DFT results

crystal  case  method  remark  result
interstitial O near the interface of HfO2/SiO2 on Si(110)  1.1 Å into the amorphous SiO2 from interface 1, the upper (110) face of Si against SiO2, bonded to 2 Si at charge 0, bonded to 2 Si at charge -2, Fermi level at the VBM of Si, against O2 molecules  HSE06 hybrid DFT  one site in one model; the defect moves or rebonds away from this site; not checked against measurements  defect formation energy E_f for q = 0 -4.05 eV
SiCl2CH3* on tetragonal MoSi2(110) (Mo/Si termination)  -  optB88-vdW//rev-vdW-DF2  the same calculation in rev-vdW-DF2 missed its lab check  formation energy with CH4(g), SiH4(g), HCl(g) and H2(g) as reference species -2.98 eV
amorphous In-Ga-O (In:Ga = 2:1) containing one interstitial N2 molecule  next to a void, where at charge 0 it settles as molecular N2, one N forming a 2.45 Å bond to In and the other lacking metal bonds, Fermi level at the bottom of the conduction band, N2 gas as the reference state  HSE06 hybrid DFT  a learned potential made the glass; not checked against measurements; without dispersion; one site in one model  E^f (q = 0) 1.04 eV
substitutional indium (In_Al) near the interface in an amorphous Al2O3-on-InGa3Zn2O8 stack, both layers amorphous  4.8 Å into the amorphous Al2O3 from interface 2, at a site bonded to 5 O, Fermi level at the VBM of amorphous InGa3Zn2O8, against tetragonal In and fcc Al  HISS  one site in one model; a hybrid's energy for a metal is a doubtful reference; not checked against measurements  defect formation energy E_f for q = 0 3.71 eV